Calculated properties

HSE06 + SOC predicts that the junction between InGaAs (In fraction 0.25) and InAlP (In fraction 0.5) grown on GaAs0.875P0.125(001) has a barrier height for electrons going from In0.25Ga0.75As to In0.5Al0.5P of 0.375 eV, a barrier height for holes going from In0.25Ga0.75As to In0.5Al0.5P of 0.868 eV, a calculated band gap of In0.25Ga0.75As of 0.966 eV and a calculated band gap of In0.5Al0.5P of 2.21 eV.
HSE06 + SOC predicts that In0.6875Ga0.3125As/InAs0.25P0.75 on In0.75Al0.25As(001) has a barrier height for electrons going from In0.6875Ga0.3125As to InAs0.25P0.75 of 0.315 eV, a barrier height for holes going from In0.6875Ga0.3125As to InAs0.25P0.75 of 0.291 eV, a calculated band gap of In0.6875Ga0.3125As of 0.405 eV and a calculated band gap of InAs0.25P0.75 of 1.01 eV.
HSE06 + SOC gives the junction between InGaAs (In fraction 0.25) and In0.25Al0.4375Ga0.3125As grown on In0.25Ga0.75As(001) a barrier height for electrons going from In0.25Ga0.75As to In0.25Al0.4375Ga0.3125As of 0.423 eV, a barrier height for holes going from In0.25Ga0.75As to In0.25Al0.4375Ga0.3125As of 0.248 eV, a calculated band gap of In0.25Ga0.75As of 0.883 eV and a calculated band gap of In0.25Al0.4375Ga0.3125As of 1.55 eV.
HSE06 + SOC predicts that Si/Si0.09375Ge0.90625 on Si(110) has a barrier height for electrons going from Si to Si0.09375Ge0.90625 of 0.126 eV, a barrier height for holes going from Si to Si0.09375Ge0.90625 of -0.985 eV, a calculated band gap of Si of 1.12 eV and a calculated band gap of Si0.09375Ge0.90625 of 0.263 eV.